| Compound | Symmetry | System | Theory | Remark | Result |
|---|---|---|---|---|---|
| amorphous InGaZnO4 | - | O atom (neighbours Ga at 2.04 Å (which has 5 O), In at 2.08 Å (5 O), In at 2.09 Å (5 O), Zn at 2.26 Å (5 O); 2.48 Å from the defect) at interstitial H (charge -1; as H on metal; nearest metals Zn at 1.6 Å, Ga at 1.8 Å, Ga at 2.7 Å, In at 3.1 Å and Ga at 3.3 Å) | r2SCAN ΔSCF | not checked against measurements; a learned potential made the glass; usually not the lowest form at this charge; without the cell's charged background, about 0.2 eV higher per unit of positive charge | EB(O 1s) − ⟨EB(O 1s, defect-free film)⟩ -0.38 eV |
| wz-Al0.75Sc0.25N with O impurities on 6.25% of anion lattice sites, compensated by vacancies on 2.08% of cation lattice sites | - | stress-free, one quasi-random Al35Sc12N45O3 cell | GGA-PBEsol | the same calculation in r2SCAN+rVV10 missed its lab check | ε∞ (E ⊥ c) 5.05; high-frequency dielectric constant parallel to the c axis 5.26 |
| calcium and tantalum co-doped AlN, hexagonal BN-like polymorph with planarity enforced, 33.3% and 16.7% of cation sites respectively | - | stress-free, one quasi-random Al24Ca16Ta8N48 cell | r²SCAN | not checked against measurements | energy above the wurtzite phase 88.3 meV per formula unit |
| interstitial O at the Σ5 (310)[001] symmetric tilt grain boundary in θ-CuAl2 | - | one solute atom per 0.91 nm² | RPBE | not checked against measurements | E_seg,min (bulk interstitial reference in CuAl2, negative = bound) -0.17 eV |
| hydroxylated monoclinic ZrO2(-111) facet bearing 4.5 bridging OH groups per square nanometer | - | reaction O-H* + Ru(tmm)(CO)3 → O-Ru(CO)3(tmm·H)* (Ru(tmm)(CO)3 = tricarbonyl(trimethylenemethane)ruthenium) at a full inhibitor layer of 3-hexyne (bound by hexyne + H* → C6H11*; 3.0 per nm²), 1.33 nm² cell | HSE06-D3(BJ)//r2SCAN+rVV10 | not checked against measurements | reaction energy before product desorption, relative to the separated reactants 2.56 eV |
| isolated neutral S–Zr atom pair | - | lowest electronic state found, positive if the Zr end is positive | scalar-relativistic r2SCAN | - | net electric dipole at a pair distance of 1.1 Å 1.15 D; net electric dipole at a pair distance of 1.2 Å 1.07 D; net electric dipole at a pair distance of 1.3 Å -0.66 D; net electric dipole at a pair distance of 1.4 Å 0.17 D; net electric dipole at a pair distance of 1.5 Å 1.06 D; net electric dipole at a pair distance of 1.6 Å 1.82 D |
| rutile SnO2 | P42/mnm | Gd on Sn's site | r²SCAN | - | net atomic charge of Gd from Bader analysis, defect charge state -1 2.24 e |
| reaction AlCl2(NSi2H6)(g) + e⁻ → AlCl(NSi2H6)⁺(g, rearranged) + Cl⁻(g) + e⁻ | - | - | B2GP-PLYP-D3(BJ)//ωB97X-D3(BJ) | not checked against measurements | thermochemical threshold at 0 K 8.30 eV |
| Si | - | B at a substitutional site next to an interstitial Fe atom, charge 0, spin 3/2, about C3v symmetry, nucleus: Si with 4 Si at 2.35 to 2.36 Å, 4.54 Å from the atom with the most spin, mean of 3 alike | PBEsol on HSE06 geometries | the isotropic part lacks core polarization | ²⁹Si isotropic hyperfine coupling constant -2.99 MHz; ²⁹Si anisotropic hyperfine parameter b (with A∥ = a + 2b) -0.40 MHz |
| ZnO | - | As dopant on a Zn site, charge +1, no free-carrier scattering, 1e20 defects/cm³ | HSE06 (partly with r2SCAN force constants) + T-matrix and Boltzmann transport | the same calculation in r2SCAN missed its lab check on dopants that give free carriers; the defect's scattering is probably a little low | mode-averaged phonon-defect scattering rate at ν = 1.5 THz 28 ns⁻¹; mode-averaged phonon-defect scattering rate at ν = 2 THz 120 ns⁻¹; mode-averaged phonon-defect scattering rate at ν = 3 THz 73 ns⁻¹; mode-averaged phonon-defect scattering rate at ν = 4 THz 78 ns⁻¹ |
| S adsorbed on clean Ir(111), coverage 5.2 nm⁻² | - | reaction 1/2 S2(g) → S(surface), 0.76 nm² cell | r2SCAN+rVV10 | this method missed its lab check | mean differential reaction energy over the range from zero to this coverage -3.24 eV; mean ΔE_rxn from 3.9 nm⁻² up to this coverage -3.15 eV |
| gaseous Mo(cod)(CO)3⁻ | - | doublet, anion of: tricarbonyl(1,5-cyclooctadiene)molybdenum | ωB97X-D3(BJ) | - | shortest central atom–ligand distance d(Mo–C) 1.943 Å; longest Mo–C distance from the central atom to a ligand 2.336 Å; smallest ∠(C–Mo–C) 90 degrees; max. bond angle C-Mo-C 94 degrees; smallest C-Mo-cod angle 99 degrees; largest C-Mo-cod angle 134 degrees |
| GaCl3 adsorbed on Si0.5Ge0.5(100)-(2×1), with one H on each dimer atom | - | coverage 0.82 per nm², intact | rev-vdW-DF2//r2SCAN+rVV10 | not checked against measurements; one random arrangement of the alloy; counts from the monomer, though the vapour can be largely dimers; at best metastable, as a reacted form is lower in r2SCAN+rVV10 | E_ads (negative for stable adsorption) -0.68 eV |
| gaseous Al(MeCp)⁺ | - | doublet, cation of: (methylcyclopentadienyl)aluminium | ωB97X-D3(BJ) | - | q_Hirshfeld(Al) 0.61 e; Hirshfeld (stockholder) charge of the MeCp moiety 0.39 e; unpaired spin population on aluminum from Hirshfeld analysis 0.86; Hirshfeld spin population of the methylcyclopentadienyl group 0.14 |
| monoclinic P21/c phase of ZrO2 with 12.5% of its cations replaced by Ce plane by plane in adjacent cation planes normal to a of the polar phase | - | stress-free, Zr28Ce4O64 cell | GGA-PBEsol | - | smallest pseudocubic lattice constant 5.186 Å; intermediate pseudocubic lattice parameter 5.245 Å; largest of the three pseudocubic cell lengths 5.334 Å |
| the reaction CH2CH* → CH2C* + H* on Ru/Si-terminated CsCl-type RuSi(110) | - | - | r2SCAN+rVV10//rev-vdW-DF2 | not checked against measurements | reaction energy for separately adsorbed reactants and products 0.10 eV |
| hydrogen adatom on free-standing single-layer phosphorene | - | - | HSE06 | not checked against measurements | binding energy of the free neutral atom to the sheet (positive if bound) 1.21 eV |
| aqueous half-reaction [Fe(C2H3N3)(H2O)5]³⁺ + e⁻ ⇌ [Fe(C2H3N3)(H2O)5]²⁺ | - | ligand, in any protonation state: 1,2,4-triazole | LC-ωPBE-D3(BJ)/SMD//B3LYP-D4 with no outer waters and a literature proton hydration energy | the same calculation in ωB97M-V/SMD missed its lab check; the method's mean absolute error on like measurements is 0.44 V | standard potential E° vs. SHE 1.94 V |
| the aqueous conversion of [In(C2H6O7P2)(OH)(H2O)3] (octahedral, singlet, ligand bound by 2 phosphoryl O, protonated at alcohol O and phosphoryl O ×2) to [In(C2H5O7P2)(H2O)4] (pentagonal bipyramidal, singlet, ligand bound by 3 phosphoryl O, protonated at alcohol O and phosphoryl O) | - | balanced by liquid water; ligand, in any protonation state: 1-hydroxyethane-1,1-diphosphonate | PBE0-D3(BJ)/SMD//B3LYP-D4 with no outer waters | not checked against measurements | standard Gibbs free energy change at 25 °C 26.4 kJ mol⁻¹ |
| amorphous WO3 with 4.1 OH per nm² (a model of tungsten's native oxide) | - | reaction O-H* + Hf(MeCp)2Me2 → O-Hf(MeCp)2Me* + CH4 (Hf(MeCp)2Me2 = dimethylbis(methylcyclopentadienyl)hafnium), 1.46 nm² cell, gas at 10 Pa | transition-state theory on ωB97M-V//r2SCAN+rVV10 | r2SCAN+rVV10 missed its lab check on sticking probabilities; one patch of a glass that a learned potential made | log10 of the backward rate constant (s⁻¹) at 250 °C -10.4 |
| amorphous mixed oxide of indium, gallium and zinc in the atomic proportions 4:2:3 | - | O atom (neighbours Zn at 1.93 Å (which has 4 O), Zn at 2.06 Å (4 O), Zn at 2.07 Å (4 O), In at 2.18 Å (5 O); 2.58 Å from the defect) at an O vacancy (charge +2; the missing O was bonded to 2 In and 2 Zn; nearest metals In at 2.2 Å, Zn at 2.3 Å, Zn at 2.4 Å, In at 2.5 Å and In at 3.4 Å) | r²SCAN | not checked against measurements; a learned potential made the glass; without the cell's charged background, about 0.2 eV higher per unit of positive charge; with the core hole its sign may differ | initial-state contribution to the O 1s binding energy shift from the average over O atoms in the defect-free film 0.29 eV; initial-state chemical shift of the O 1s XPS binding energy from the same atom's defect-free value 0.83 eV |
| Ruddlesden-Popper Sr3Ti2O7 with 2 La for Sr and 2 Sc for Ti in 2 formula units | - | lowest arrangement found, stress-free, space group P-1, the ideal Ruddlesden-Popper cell's axes a ≤ b, single domain at 0 K and fixed strain | LDA | the same calculation in r2SCAN+rVV10 missed its lab check | average static dielectric constant 32.7; total (electronic + ionic) dielectric constant along a 37.4; b-axis static dielectric constant 32.7; εc(0) 28.0 |
| the gas-phase reaction TaF2Cl3 → TaF2Cl2 + Cl | - | - | a collision-limit estimate on ωB97M(2)//PBE0-D3(BJ) | not checked against measurements | upper limit of log10 k∞ (k∞ in s⁻¹) at 200 °C -25.4; upper limit of log10 k∞ (k∞ in s⁻¹) at 300 °C -17.8; upper limit of log10 k∞ (k∞ in s⁻¹) at 400 °C -12.6 |
| gas-phase ion-pair formation e⁻ + MoO2Cl(NEt2) → MoO2(NEt2)⁺ + Cl⁻ + e⁻ | - | - | ωB97M-V//ωB97X-D3(BJ) | not checked against measurements | thermochemical threshold at 0 K 8.62 eV |
| isolated neutral Mg–Ti atom pair | - | lowest electronic state found, relative to the separate atoms | scalar-relativistic PBE0 | not checked against measurements | pair potential V(r) at r = 1.6 Å 7.424 eV; pair potential V(r) at r = 1.8 Å 3.947 eV; pair potential V(r) at r = 2 Å 2.000 eV; pair potential V(r) at r = 2.2 Å 0.795 eV; pair potential V(r) at r = 2.4 Å 0.116 eV; pair potential V(r) at r = 2.6 Å -0.223 eV |
| amorphous In-Ga-Zn oxide (In:Ga:Zn = 2:1:3) | - | O atom (bonded to 1 Ga and 3 Zn at 1.86 to 2.08 Å), defect-free, quenched sample 1 | HSE06 on r2SCAN geometries | such values missed their lab check; a learned potential made the glass | oxygen-17 quadrupolar coupling C_Q 2.56 MHz |
| Mo(NMe2)4 adsorbed on hydroxylated monoclinic HfO2(-111), with 2.3 terminal OH and 2.3 bridging OH per nm² | - | coverage 0.76 per nm², intact | r2SCAN+rVV10 | not fully relaxed | net Bader charge of the adsorbate 0.08 e; vacuum level shift upon adsorption -0.76 eV; modulus of the adsorbate's Hirshfeld-projected spin magnetic moment 1.91 μB |
| gaseous NiO | - | name: nickel monoxide | B2GP-PLYP-D3(BJ)//ωB97X-D3(BJ) | this method's mean absolute error is over its lab check's limit; the double hybrid and the other functionals disagree; spin-contaminated | adiabatic ionization potential 8.37 eV |
| the gas-phase ligand exchange InCl3 + Al(C2H5)3 → In(C2H5)Cl2 + Al(C2H5)2Cl | - | - | PW6B95-D3(BJ)//ωB97X-D3(BJ) | not checked against measurements | reaction enthalpy ΔHr (298 K) -80.3 kJ mol⁻¹ |
| reaction Hacac* → acac* + H* on Ni/Si-terminated NiSi(111) | - | Hacac: acetylacetone (enol), acac: acetylacetonate | harmonic transition-state theory on optB88-vdW//rev-vdW-DF2 | the same calculation in rev-vdW-DF2 missed its lab check on barriers | base-10 logarithm of the forward reaction rate constant in s⁻¹ at 200 °C 12.1; base-10 logarithm of the forward reaction rate constant in s⁻¹ at 300 °C 12.4; base-10 logarithm of the forward reaction rate constant in s⁻¹ at 400 °C 12.6; lg(k_rev/s⁻¹) at 300 °C, site-normalised, unit coverages 0.8; log10 of the reactive sticking probability at 300 °C 0.0 |
| intermediate in the aqueous oxidation of the Si-Si bond of Si(GeH3)(SiH3)(OH)-SiH3 (a cluster model of SiGe) by HO2⁻ | - | 3 further explicit waters, etchant at 1 mol/L, multistep oxidation; at this point: adduct | ωB97M-V/SMD//B3LYP-D4 | - | WBI of the Si–Si bond to the leaving group 0.91; net atomic charge of the silicon centre from intrinsic atomic orbitals 0.83 e; intrinsic atomic orbital (IAO) charge of the departing silicon 0.32 e |
| reaction BN(C(CH3)(NCH(CH3)2))(CH(CH3)2)* → iPr-amd* + B* on Cu(111) | - | iPr-amd: N,N'-diisopropylacetamidinate | harmonic transition-state theory on r2SCAN+rVV10//rev-vdW-DF2 | the same calculation in rev-vdW-DF2 missed its lab check on barriers | base-10 logarithm of the forward reaction rate constant in s⁻¹ at 200 °C -8.6; base-10 logarithm of the forward reaction rate constant in s⁻¹ at 300 °C -5.0; base-10 logarithm of the forward reaction rate constant in s⁻¹ at 400 °C -2.4; lg(k_rev/s⁻¹) at 300 °C, site-normalised, unit coverages 10.8 |